DFT results

r2SCAN meta-GGA predicts that an O atom (bonded to 1 In and 2 Ga; 3.90 Å from the defect) at interstitial H (charge +1; as a hydroxyl; nearest metals Ga at 2.5 Å, Zn at 2.5 Å, Ga at 2.7 Å, Ga at 3.4 Å and In at 3.4 Å) in a-InGaZnO₄ obtained at a quenching rate of 270 K ps⁻¹ (remark: such values missed their lab check; a learned potential made the glass; the sign means little, as η is near 1) has a ¹⁷O quadrupole coupling C_Q (eQV_zz/h) of 4.59 MHz and an electric-field-gradient (EFG) asymmetry η of 0.95.